At the r²SCAN level, the (20-1) surface of La4PdO7 (C2/m) (ending in O over La, from the bulk band edges) shows an electron affinity of 3.67 eV. At the r²SCAN+rVV10 level, HfP2S6 (R3) shows an energy of formation of -0.79 eV per atom. According to r²SCAN+U, a Co2O3H3Cl(100) slab (C2/m) (Cl termination above OH, from the bulk band edges) has an electron affinity of 2.96 eV. According to DD-RSH-CAM, an O vacancy (VO) in TmLaO3 (Pnma) (4c site (0.45, 0.25, 0.62)) (remark: further charges may be stable; 4f levels left out) has a transition level above valence band (-1/-2) of 6.57 eV and a transition level below conduction band (-1/-2) of 1.17 eV. At the r²SCAN+rVV10 with HSE06 band edges level, Mo on Nb's site in Au3NbTe4 (P-43m) shows a transition level above valence band (+1/0) of 0.73 eV, a transition level below conduction band (+1/0) of 0.85 eV, a transition level above valence band (0/-1) of 1.11 eV and a transition level below conduction band (0/-1) of 0.47 eV. At the PBE0 level, the C-Ca pair (CO–CaGa) in beta-Ga2O3 (C2/m) (remark: the host may rearrange around C_O–Ca_Ga(+3); C_O–Ca_Ga(+3) may not be converged) shows a binding energy (positive if they attract) (C_O(+4) + Ca_Ga(-1) → C_O–Ca_Ga(+3)) of 1.38 eV. At the r²SCAN level, a Ni2MgSb(100) slab (Fm-3m) (MgSb termination above 2 Ni) shows a work function of 3.53 eV. At the HSE06 level, a WLa3O7(12-1) slab (P2_1/m) (O termination above O and O, from the bulk band edges) shows an ionization potential of 3.68 eV. According to r²SCAN+rVV10, a Li2TeO3(001) slab (C2/c) (Te termination above O, from the bulk band edges) has an ionization potential of 5.68 eV. According to r²SCAN, a neutral Ba vacancy (VBa) in monoclinic TiBa2O4 (4e site (0.31, 0.16, 0.07), under Ba-rich conditions) has a defect formation energy of 8.77 eV. According to r²SCAN+rVV10 with HSE06 band edges, a Zn vacancy (VZn) in SnZn2Se4 (I-4) (2a (0, 0, 0)) (remark: further charges may be stable) has a transition level above valence band (-1/-2) of 0.93 eV and a transition level below conduction band (-1/-2) of 0.84 eV. At the r²SCAN level, an AlMgLa3SrO8(100) slab (Amm2) (half a layer of O termination above La2MgO2, from the bulk band edges) shows an electron affinity of 2.70 eV.